Computed values

TbNiSn (Pnma, #62) by r2SCAN meta-GGA => resistivity times mean free path along worst axis 25.0 ×10⁻¹⁶ Ω m²
Hf2Ni9Ga (P4/mmm) by r2SCAN meta-GGA => resistivity times mean free path along worst axis 44.0 ×10⁻¹⁶ Ω m², spin polarisation of current 10 %
PtRh3Se8 (C2/m, #12) by r2SCAN+rVV10 => resistivity times mean free path along worst axis 24.0 ×10⁻¹⁶ Ω m²
CaCu2Sn2 (C2/m, #12) by r2SCAN meta-GGA => resistivity times mean free path along worst axis 20.7 ×10⁻¹⁶ Ω m²
Y4MgZn2Al (R-3m) by r2SCAN meta-GGA => resistivity times mean free path along worst axis 17.3 ×10⁻¹⁶ Ω m²
Ba4Sn2Bi5 (P2/m, #10) by r2SCAN+rVV10 => resistivity times mean free path along worst axis 45.8 ×10⁻¹⁶ Ω m²
W3NiIr4 (I4/mmm, #139) by r2SCAN meta-GGA => resistivity times mean free path along worst axis 25.7 ×10⁻¹⁶ Ω m²
Laves phase U2Fe3Ge by r2SCAN meta-GGA => resistivity times mean free path along worst axis 22.1 ×10⁻¹⁶ Ω m², spin polarisation of current 28 %
Cu2Au3Zn4 (C2/m, #12) by r2SCAN meta-GGA => resistivity times mean free path along worst axis 10.1 ×10⁻¹⁶ Ω m²
La6MgZn3 (P21/m, #11) by r2SCAN meta-GGA => resistivity times mean free path along worst axis 39.0 ×10⁻¹⁶ Ω m²
CaAg2Ga (Pnma) by r2SCAN meta-GGA => resistivity times mean free path along worst axis 50.3 ×10⁻¹⁶ Ω m²
Ba2IrIn6 (P-3m1, #164) by r2SCAN meta-GGA => resistivity times mean free path along worst axis 25.9 ×10⁻¹⁶ Ω m²
NiMn4O8 (C2/m) by r2SCAN+U => resistivity times mean free path along worst axis 55.9 ×10⁻¹⁶ Ω m², spin polarisation of current 100 %
YMn3Si2 (C2/m) by r2SCAN meta-GGA => resistivity times mean free path along worst axis 39.3 ×10⁻¹⁶ Ω m²
SrPdIn (C2/m) by r2SCAN meta-GGA => resistivity times mean free path along worst axis 46.7 ×10⁻¹⁶ Ω m²
RhTi2S4 (C2/m, #12) by r2SCAN meta-GGA => resistivity times mean free path along worst axis 25.0 ×10⁻¹⁶ Ω m²
CrPdAs (P-62m) by r2SCAN meta-GGA => resistivity times mean free path along worst axis 53.5 ×10⁻¹⁶ Ω m², spin polarisation of current 4 %
La2Pd2Al (C2/c, #15) by r2SCAN meta-GGA => resistivity times mean free path along worst axis 24.2 ×10⁻¹⁶ Ω m²
CrZn12 (I4/mmm, #139) by r2SCAN meta-GGA => resistivity times mean free path along worst axis 17.9 ×10⁻¹⁶ Ω m², spin polarisation of current -17 %
InV2Cl6 (P-31m, #162) by r2SCAN+U+rVV10 => resistivity times mean free path along worst axis 468 ×10⁻¹⁶ Ω m², spin polarisation of current 29 %
Eu2RhPdGa4 (Amm2, #38) by r2SCAN meta-GGA => resistivity times mean free path along worst axis 17.3 ×10⁻¹⁶ Ω m², spin polarisation of current -33 %
VMnRu (P3m1, #156) by r2SCAN meta-GGA => resistivity times mean free path along worst axis 24.8 ×10⁻¹⁶ Ω m², spin polarisation of current 4 %
La2Fe3 (P-3m1, #164) by r2SCAN+rVV10 => resistivity times mean free path along worst axis 61.2 ×10⁻¹⁶ Ω m²
TaNb3N (P2/m, #10) by r2SCAN meta-GGA => resistivity times mean free path along worst axis 16.4 ×10⁻¹⁶ Ω m²